First-principles data

formula & space group & system & theory & remark & result \\
\hline
Σ3 [11̄0]((111̄)/(1̄1̄5)) asymmetric tilt GB of fcc Ir & - & - & DFT-PBEsol & the same calculation in r2SCAN missed its lab check & grain boundary energy 1.654 J/m² \\
initially bare Al(111), after adsorbing 3.6 I per nm² & - & 0.83 nm² cell & r2SCAN+rVV10 & - & mean Bader charge (added I bonded to 2 Al) -0.69 e; mean I-Al bond length (added I bonded to 2 Al) 2.867 Å \\
reaction RuO(dmpd)* → RuO* + dmpd* on Ru(10-11) & - & dmpd: 2,4-dimethylpentadienyl & RPBE//rev-vdW-DF2 & this method puts whole depositions too far uphill & reaction energy (each species adsorbed separately) -0.04 eV \\
gas-phase bond fission of RuOCl₂ yielding RuCl₂ + O & - & - & CCSD(T)//ωB97X-D3(BJ) & not checked against measurements; some of this molecule's thresholds have a large triples correction; a ground state's spin is unsure; spin-contaminated & bond dissociation energy at 0 K 4.37 eV \\
AlN(10-10), with one F on each top Al and one H on each top N, after adsorbing 6.5 HF per nm² & - & surface area of 0.93 nm² per cell & r2SCAN+rVV10 & a rebuilt layer, which a real surface needn't reach; from a provisional projection & mean ICOHP of the intact back bonds to Al before the modification (lifted surface N bonded to 2 H of the added atoms) -5.49 eV; mean ICOHP of the intact back bonds to Al after the modification (lifted surface N bonded to 2 H of the added atoms) -4.03 eV \\
amorphous InGaZnO₄ quenched at 270 K/ps & - & O atom (bonded to 1 In and 2 Ga at 1.87 to 2.20 Å), no defects, quench #2 & r2SCAN with semicore states & such values missed their lab check; a learned potential made the glass & quadrupole coupling C_Q of ¹⁷O 5.51 MHz \\
monoclinic ZrO2 & P21/c & interstitial C, charge -1, spin 1/2, about C1 symmetry, nucleus: C with 1 O at 1.40 Å and 3 Zr at 2.19 to 2.47 Å, part of the defect and with the most spin & DFT-HSE06 & this charge is never the stable one & isotropic ¹³C hyperfine coupling a 34.4 MHz; axial ¹³C hyperfine coupling b (A∥ = a + 2b) 53.1 MHz; net spin on the atom (in its Voronoi cell) 0.566 electrons; net s spin on the atom (in its PAW sphere) 0.014 electrons; net p spin on the atom (in its PAW sphere) 0.283 electrons \\
*N₂H₄ → *NH₂NH + *H on Mo(110) predosed with fluorine to 7.1 atoms nm⁻² & - & in-plane cell area 1.12 nm² & harmonic transition-state theory on r2SCAN+rVV10//rev-vdW-DF2 & the same calculation in rev-vdW-DF2 missed its lab check on clean surfaces' barriers; the layer rearranges into a higher form than its reference, and a lower one may exist & log10 of the forward rate constant in s⁻¹ (200 °C) 5.5; log10 of the forward rate constant in s⁻¹ (300 °C) 6.9; log10 of the forward rate constant in s⁻¹ (400 °C) 7.9; log10 of the backward rate constant in s⁻¹ (300 °C, per site at unit coverages) -1.1 \\
amorphous HfO₂ surface bearing 6.7 OH groups per nm² & - & reaction MoO2Cl2 → MoO2Cl* + Cl*, A = 1.19 nm² per cell & r2SCAN+rVV10 & one patch of a glass that a learned potential made; other bonds change too; the saddle may be that of another motion & Mo-O distance at the transition state (a bond that the reaction forms) 1.78 Å; Cl-Hf distance at the transition state (a bond that the reaction forms) 2.58 Å; Mo-Cl distance at the transition state (a bond that the reaction breaks) 3.08 Å; lower bound on the transition state's imaginary frequency 218 cm-1 \\
rutile TiO₂ with 2 Gd_Ti and 1 V_O per 8-f.u. cell & - & most stable configuration found, fully relaxed cell, C2 symmetry & HSE06 on r2SCAN+rVV10 geometries & not checked against measurements; 4f levels left out & calculated band gap 4.2 eV \\
amorphous oxide with a metal composition of In:Ga:Zn = 2:1:3 & - & In atom (with a share of the trapped electrons; neighbours O at 2.16, 2.17, 2.23, 2.28 and 2.31 Å; nearest metal Ga at 2.87 Å; 2.14 Å from the defect) at an O vacancy (charge 0; the missing O was bonded to 2 In, 1 Ga and 1 Zn; nearest metals Ga at 1.7 Å, In at 2.1 Å, In at 2.4 Å, Zn at 2.7 Å and Zn at 2.9 Å) & HSE06 on r2SCAN geometries & such values missed their lab check, which had only other elements; a learned potential made the glass; it may ionize in a larger cell & quadrupole coupling C_Q of ¹¹⁵In 233 MHz; field-gradient asymmetry η 0.25 \\
a-C:H with a hydrogen content of 36 at.% (simulation cell C₉₆H₅₄) & - & one NH3 molecule, site of lowest insertion energy in one supercell, nearest atom of the unperturbed glass 2.12 Å from its center, tightest contact H–C 2.11 Å & r2SCAN on r2SCAN+rVV10 geometries & not checked against measurements; the glass is a bond-switching model; for the intact gas, which may also react with the glass & solution energy (from the free gas, negative if bound) 0.21 eV \\